DFT results

1. Hf3Co2Ir (space group P4/mmm): r2SCAN magnetization M 0.43 Bohr magnetons per atom
2. Mn6GaC (space group R-3): r2SCAN magnetization M 0.00 Bohr magnetons per atom
3. Fe2CuGe2 (space group Pmma): r2SCAN magnetization M 0.00 Bohr magnetons per atom
4. MnNi4Pt7 (space group P-1): r2SCAN magnetization M 0.83 Bohr magnetons per atom
5. BaCo2Si2O7 (space group C2/c): r2SCAN+U magnetization M 0.00 Bohr magnetons per atom
6. Zr2Co2Zn (space group Immm): r2SCAN magnetization M 0.00 Bohr magnetons per atom
7. GdO(NO3) (space group Aem2): r2SCAN+rVV10 magnetization M 0.00 Bohr magnetons per atom
8. Ti2SnS (space group R3m): r2SCAN magnetization M 0.00 Bohr magnetons per atom
9. CaGd2Te4 (space group P2/m): r2SCAN+rVV10 magnetization M 0.00 Bohr magnetons per atom
10. Sc12Co6Bi (space group Im-3): r2SCAN magnetization M 0.00 Bohr magnetons per atom
11. KCoTeO6 (space group P312): r2SCAN+U magnetization M 0.22 Bohr magnetons per atom
12. KMnSe2 (space group P-1): r2SCAN+rVV10 magnetization M 0.00 Bohr magnetons per atom
13. V2WBr12 (space group C2/m): r2SCAN+U+rVV10 magnetization M 0.27 Bohr magnetons per atom
14. K4Ce3ScS8 (space group R-3m): r2SCAN+rVV10 magnetization M 0.06 Bohr magnetons per atom
15. LiTl3Mn2Cl8 (space group P-3m1): r2SCAN+U+rVV10 magnetization M 0.00 Bohr magnetons per atom
16. Tl3Bi3PaTe8 (space group R-3m): r2SCAN+rVV10 magnetization M 0.00 Bohr magnetons per atom